Calculated properties

β-BiI (C2/m), +1.5% uniaxial strain along [100]; PBE+D3(BJ); E_strain 0.378 meV/atom; uniaxial stress (tension positive) 0.210 GPa
24R-SiC (R3m), +2.4% biaxial strain in the (0001) plane, other dimensions held; DFT-PBE; E_strain 20.80 meV/atom; average in-plane stress (tensile positive) 12.63 GPa
hexagonal Cr3Co3Ir2 (P-6m2, No. 187), (0001) in-plane biaxial strain of +0.8%; PET-MAD-S 1.6 (machine-learned potential); E_strain 1.939 meV/atom; average in-plane stress (tensile positive) 3.178 GPa
tetragonal MgLa2O4 (I4/mmm, No. 139), +0.8% axial strain in the [110] direction; DFT-PBE; E_strain 0.444 meV/atom; uniaxial stress (tension positive) 1.333 GPa
InGaSe2 (P3m1), +3% uniaxial strain along [11-20], other dimensions held; PBEsol+D3(BJ); E_strain 5.507 meV/atom; uniaxial stress (tension positive) 2.233 GPa
orthorhombic BaZnF4 (Cmc21, No. 36), -0.5% axial strain in the [100] direction; CHGNet 0.3.0 (machine-learned potential); E_strain 0.089 meV/atom; uniaxial stress (tension positive) -0.346 GPa
orthorhombic Pb3ZrTi2O9 (Pmm2, No. 25), -0.75% axial strain in the [100] direction; DFT (LDA); E_strain 0.359 meV/atom; uniaxial stress (tension positive) -1.187 GPa
cubic GeSi7 (P-43m, No. 215), +1% axial strain in the [111] direction; MACE-MPA-0 (machine-learned potential); E_strain 0.937 meV/atom; uniaxial stress (tension positive) 1.468 GPa
tetragonal SrZrO3 (I4/mcm, No. 140), (001) in-plane biaxial strain of -1.2%; rigid-ion Morse (force field); E_strain 4.423 meV/atom; average in-plane stress (tensile positive) -4.282 GPa
InSc3O6 (R3), +2% biaxial strain in the (0001) plane, other dimensions held; PET-OMAD-S+D3(BJ) (machine-learned potential); E_strain 13.08 meV/atom; average in-plane stress (tensile positive) 8.668 GPa
monoclinic Pb8SeTe7 (C2/m, No. 12), -1.6% axial strain in the [010] direction; PET-MAD-S 1.6 (machine-learned potential); E_strain 0.949 meV/atom; uniaxial stress (tension positive) -0.552 GPa
1T-SnSSe, (0001) in-plane biaxial strain of +1.6%; PBE+D3; E_strain 4.292 meV/atom; average in-plane stress (tensile positive) 1.694 GPa
monoclinic PbCdS2O6 (Pm, No. 6), +3% strain along [001], no Poisson relaxation; DFT-PBEsol; E_strain 2.222 meV/atom; uniaxial stress (tension positive) 2.145 GPa
orthorhombic Pt3Cd3In2 (Pmm2, No. 25), -1% axial strain in the [010] direction; MACE-MPA-0 (machine-learned potential); E_strain 0.448 meV/atom; uniaxial stress (tension positive) -0.788 GPa
orthorhombic Fe2OF3 (Cmcm, No. 63), +1% equibiaxial strain in (001), other strain components zero; PET-OMat-S (machine-learned potential) (remark: not the ground state); E_strain 1.668 meV/atom; average in-plane stress (tensile positive) 2.128 GPa
cubic InN, (001) in-plane biaxial strain of -3%; GFN1-xTB (tight binding); E_strain 10.53 meV/atom; average in-plane stress (tensile positive) -3.263 GPa
InF3 (Pm-3m), -2.4% biaxial strain in the (001) plane; DFT (LDA); E_strain 18.88 meV/atom; average in-plane stress (tensile positive) -7.685 GPa
monoclinic W2MoSi6 (C2/m, No. 12), (001) in-plane biaxial strain of +1%; MACE-MPA-0 (machine-learned potential); E_strain 4.973 meV/atom; average in-plane stress (tensile positive) 5.801 GPa
monoclinic ZrSnS4 (P2/m, No. 10), +2% axial strain in the [001] direction; PBE+D3(BJ); E_strain 2.576 meV/atom; uniaxial stress (tension positive) 1.886 GPa
Cu2ZnGeTe4 (I-42m), +1.6% biaxial strain in the (001) plane; PBE+D3(BJ); E_strain 2.458 meV/atom; average in-plane stress (tensile positive) 0.887 GPa
trigonal Hg6S2Se3Te (P3m1, No. 156), +2% equibiaxial strain in (0001), other strain components zero; Stillinger-Weber (force field); E_strain 8.071 meV/atom; average in-plane stress (tensile positive) 2.255 GPa
CoPtNi2Si4 (Pm), -2% uniaxial strain along [001]; SevenNet-l3i5 (machine-learned potential); E_strain 1.268 meV/atom; uniaxial stress (tension positive) -1.580 GPa
monoclinic HfZrCl8 (P2, No. 3), +1.5% equibiaxial strain in (001), other strain components zero; PET-OMAD-S+D3(BJ) (machine-learned potential); E_strain 1.355 meV/atom; average in-plane stress (tensile positive) 0.531 GPa
rhombohedral LaBiFe2O6 (R3, No. 146), (0001) in-plane biaxial strain of -2%; DFT-PBE (remark: doubtful); E_strain 9.871 meV/atom
monoclinic K6TaNbSe16 (C2, No. 5), (001) in-plane biaxial strain of +1%; DFT-PBE; E_strain 0.336 meV/atom; average in-plane stress (tensile positive) 0.208 GPa
tetragonal AgBiGe2P4 (I-4, No. 82), +2% equibiaxial strain in (001), other strain components zero; SevenNet-0 (machine-learned potential); E_strain 7.856 meV/atom; average in-plane stress (tensile positive) 2.510 GPa
Cu2ZnSnS4 (I-4), +1% biaxial strain in the (001) plane; PBE+D3(BJ); E_strain 1.006 meV/atom; average in-plane stress (tensile positive) 0.782 GPa
TiPtSi (Pnma), +2% biaxial strain in the (010) plane; r2SCAN+rVV10; E_strain 11.59 meV/atom; average in-plane stress (tensile positive) 6.160 GPa
rhombohedral HfZr2Nb2O10 (R-3m, No. 166), (0001) in-plane biaxial strain of -1%; SevenNet-0 (machine-learned potential); E_strain 1.690 meV/atom; average in-plane stress (tensile positive) -2.473 GPa
rhombohedral SnAl2GeO6 (R3, No. 146), (0001) in-plane biaxial strain of +1.2%; WC (remark: doubtful: it includes the strain energy of another functional's geometry); E_strain 2.546 meV/atom
rhombohedral GeSb2Se4 (R-3m, No. 166), (0001) in-plane biaxial strain of -0.75%; DFT-PBEsol; E_strain 0.065 meV/atom; average in-plane stress (tensile positive) -0.094 GPa
lonsdaleite Ge, (0001) in-plane biaxial strain of +2.4%; DFT (LDA); E_strain 13.37 meV/atom; average in-plane stress (tensile positive) 3.933 GPa